Calculated properties

Task: estimate the PBEsol result for the (010) facet of MoPt2-type VPt<sub>2</sub> (3.8 Å slab).
Answer: density of states within about 0.2 eV of the Fermi level 1.794 states/eV per atom